Formula	Case	Method	Remark	Apparent barrier (transition state vs. separated reactants) [eV]	Reaction barrier from the adsorbed state [eV]
clean copper (111) surface	reaction Ru(dmbd)(CO)3 → Ru(CO)3* + dmbd* (Ru(dmbd)(CO)3 = tricarbonyl(2,3-dimethylbutadiene)ruthenium) at a full inhibitor layer of 3-hexyne (bound by hexyne → C6H9* + ½ H2; 2.7 per nm²), less one molecule per cell,, 1.48 nm² cell	rev-vdW-DF2//r2SCAN+rVV10	not checked against measurements; an unconfirmed saddle; the inhibitors move aside, over an unknown barrier	0.66	1.39